{"formula": "clean Ge(001)-(2×1)", "case": "reaction C2H2(g) → C2H2* (addition to dangling bonds; one C atom bonds to each site) at the two atoms of one dimer (bare Ge and bare Ge), 2.56 nm² cell", "xc": "r2SCAN+rVV10", "TS bond distance C-Ge, shorter of the two bonds formed in the reaction [Å]": 2.11, "TS bond distance C-Ge, longer of the two bonds formed in the reaction [Å]": 2.90, "lower bound on the imaginary vibrational wavenumber of the transition state [cm-1]": 207}